Calculated properties

Crystal, Space group, Case, Functional, Remark, top zone-centre optical mode [cm^-1]
PbZnSSe, No. 156, -, PET-OMat-S (machine-learned potential), without LO-TO splitting, 277
H2CdO2, -, "sheet, -1% biaxial strain in its plane", PBEsol, without LO-TO splitting, 3775